Simulation summary

| Compound | Space group | Case | Theory | Remark | Result | expt. |
|---|---|---|---|---|---|---|
| Rb₄SiCN₄ | C2/m | - | PET-MAD-S 1.6 (machine-learned potential) | without LO-TO splitting | highest-frequency Γ mode without LO–TO splitting 1929 1/cm | - |
| In5N2AsSb2 | Cm | - | r2SCAN | without LO-TO splitting | highest-frequency Γ mode without LO–TO splitting 515 1/cm | - |
| HgZn₃SSe₃ | P3m1 | - | Stillinger-Weber (force field) | without LO-TO splitting | highest-frequency Γ mode without LO–TO splitting 431 1/cm | - |
| Ti₄CN₂ | I4/mmm | - | PET-OMat-S (machine-learned potential) | - | modulus of rigidity (Hill average) 131.6 GPa; isotropic Young's modulus in the Voigt–Reuss–Hill (VRH) scheme 328.1 GPa; elastic modulus C11 424.6 GPa; elastic modulus C12 116.8 GPa; elastic modulus C13 116.2 GPa; elastic modulus C33 394.0 GPa | - |
| CsCl-type CoFe | - | - | WC | - | density of electronic states g(E) within roughly 0.2 eV on either side of the Fermi level 0.739 states/eV per atom; mean Fermi velocity ⟨vF⟩ 3.922 10⁵ m/s; spin polarization near EF -59.94 %; largest local magnetic moment (spin contribution) 2.758 μB | ordered moment = 2.9 μB (for Fe) |
| In₄AlPSb₄ | R3m | - | PET-MAD-S 1.6 (machine-learned potential) | - | lowest optical phonon frequency at Γ (imaginary shown as negative) 28.32 1/cm | - |
| chalcopyrite CdGeP2 | I-42d | -3% biaxial strain in the (110) plane, other dimensions held | HSE06 | - | lowest optical phonon frequency at Γ (imaginary shown as negative) 59.68 1/cm | - |
| Pb4ZnSe2Te3 | R3m | - | r2SCAN | - | calculated lowest direct bandgap 1.009 eV | - |